Formula  System  Theory  Remark  Change in standard Gibbs free energy at 25 °C [kJ/mol]
aqueous conversion of [In(C3H2O4)2(H2O)2]⁻ (octahedral, singlet, ligand bound by 4 carboxyl O) to [In(C3H2O4)(C3H3O4)(OH)(H2O)2]⁻ (octahedral, singlet, ligand bound by 3 carboxyl O, protonated at carboxyl O)  balanced by liquid water; ligand, in any protonation state: malonate  ωB97M-V/SMD//B3LYP-D4 with no outer waters  not checked against measurements; a structure keeps a stray imaginary mode  30.0
aqueous conversion of [In(C6H4N3)(H2O)6]²⁺ (pentagonal bipyramidal, singlet, ligand bound by 1 ring N) to [In(C6H5N3)(OH)(H2O)4]²⁺ (octahedral, singlet, ligand bound by 1 ring N, protonated at ring N)  balanced by liquid water; ligand, in any protonation state: benzotriazole  LC-ωPBE-D3(BJ)/SMD//B3LYP-D4 with no outer waters  not checked against measurements  -32.1
aqueous conversion of [MoO2(C2O4)(OH)(H2O)]⁻ (distorted octahedral, singlet, ligand bound by 2 carboxyl O) to [MoO2(C2O4)(OH)]⁻ (trigonal bipyramidal, singlet, ligand bound by 2 carboxyl O)  balanced by liquid water; ligand, in any protonation state: oxalate  r2SCAN-D4/SMD//B3LYP-D4 with no outer waters  not checked against measurements  2.5
formation of trigonal bipyramidal [ZrF(OH)3(H2O)] (singlet) from distorted octahedral [ZrF(OH)3(H2O)2] (singlet) in water  balanced by liquid water  PBE0-D3(BJ)/SMD//B3LYP-D4 with no outer waters  not checked against measurements  8.9
aqueous conversion of [Ti(H2O)7]⁴⁺ (capped trigonal prismatic, singlet) to [Ti(H2O)8]⁴⁺ (square antiprismatic, singlet)  balanced by liquid water  LC-ωPBE-D3(BJ)/SMD//B3LYP-D4 with no outer waters  not checked against measurements  13.3
aqueous conversion of [TeO2(HO2)(OH)3]²⁻ (octahedral, singlet, ligand bound by 1 O, protonated at O) to [TeO3(HO2)(OH)]²⁻ (trigonal bipyramidal, singlet, ligand bound by 1 O, protonated at O)  balanced by liquid water; ligand, in any protonation state: peroxide  r2SCAN-D4/SMD//B3LYP-D4 with no outer waters  not checked against measurements  16.7
aqueous conversion of [WO2(C2H4NO2)(OH)(H2O)] (octahedral, singlet, ligand bound by 1 amine N and 1 carboxyl O) to [WO2(C2H5NO2)(OH)2(H2O)] (octahedral, singlet, ligand bound by 1 carboxyl O, protonated at amine N)  balanced by liquid water; ligand, in any protonation state: glycinate  ωB97M-V/SMD//B3LYP-D4 with 12 explicit outer waters and a learned potential's vibrations  not checked against measurements; unsure by about 10 kJ/mol  3.0
aqueous conversion of [Ti(C5H7NO4)(OH)2(H2O)] (distorted octahedral, singlet, ligand bound by 1 amine N and 2 carboxyl O) to [TiO(C5H8NO4)(OH)(H2O)2] (trigonal bipyramidal, singlet, ligand bound by 1 carboxyl O, protonated at amine N)  balanced by liquid water; ligand, in any protonation state: L-glutamate  PBE0-D3(BJ)/SMD//B3LYP-D4 with no outer waters  not checked against measurements  20.4
aqueous conversion of [Ce(H3SiO4)(H2O)7]³⁺ (square antiprismatic, singlet, ligand bound by 1 O, protonated at O ×3) to [Ce(H3SiO4)(H2O)8]³⁺ (tricapped trigonal prismatic, singlet, ligand bound by 1 O, protonated at O ×3)  balanced by liquid water; ligand, in any protonation state: silicate  PBE0-D3(BJ)/SMD//B3LYP-D4 with no outer waters  not checked against measurements  13.0
the aqueous conversion of [Sb(C3H2O4)(OH)(H2O)] (seesaw, singlet, ligand bound by 2 carboxyl O) to [Sb(C3H2O4)(OH)] (trigonal pyramidal, singlet, ligand bound by 2 carboxyl O)  balanced by liquid water; ligand, in any protonation state: malonate  ωB97M-V/SMD//B3LYP-D4 with no outer waters  not checked against measurements  2.1
aqueous conversion of [Mn(OH)(H2O)5]⁺ (octahedral, sextet) to [Mn(OH)(H2O)4]⁺ (trigonal bipyramidal, sextet)  balanced by liquid water  PBE0-D3(BJ)/SMD//B3LYP-D4 with no outer waters  not checked against measurements  2.5
aqueous conversion of [BiCl2(OH)(H2O)2] (distorted square pyramidal, singlet) to [BiCl2(OH)] (trigonal pyramidal, singlet)  balanced by liquid water  r2SCAN-D4/SMD//B3LYP-D4 with no outer waters  not checked against measurements  1.4